formula	space group	method	result
orthorhombic InY3O6	Cmc21, #36	r²SCAN	mass per unit volume 5.76 g cm⁻³
Ti2AgZn	P4mm	r²SCAN	free-carrier plasma energy without interband screening 3.65 eV; minimum Drude plasma frequency over polarization directions 3.55 eV; energy of the lowest-lying plasmon 12.38 eV; localised surface plasmon Q factor (−ε_1/ε_2) for 633 nm light 0.21; opaque-surface solar absorptance α_sol 39 %; visible light transmission (VLT) through a 10 nm film 19 %
ScNiCuZn	F-43m	r²SCAN	B_0 124 GPa
LiC5H3O4N2·H2O	P1	r2SCAN+rVV10	density of states effective mass of holes 13 m₀; valence band effective density of states N_v at room temperature 1.1e+21 per cm³; splitting of the top two valence bands 0.28 eV
orthorhombic Bi2CuPd5	Pmma, #51	r²SCAN	imaginary dielectric function ε_2 (interband only) at 0.5 eV 87; imaginary dielectric function ε_2 (interband only) at 0.75 eV 50; imaginary dielectric function ε_2 (interband only) at 1 eV 47; imaginary dielectric function ε_2 (interband only) at 1.25 eV 33; imaginary dielectric function ε_2 (interband only) at 1.5 eV 28; imaginary dielectric function ε_2 (interband only) at 2 eV 20
SrGeN2	P21/c	r²SCAN	splitting of the top two valence bands 0.00 eV
bartelkeite (PbFeGe3O7(OH)2·H2O)	-	HSE	largest sphere-integrated Fe moment magnitude 3.46 μ_B
orthorhombic Zr2MnNa5F15	Cmcm, #63	r2SCAN+U	magnitude of C_Q(Zr) 12.5 MHz; position of the highest-frequency peak in the zirconium NQR spectrum 3.43 MHz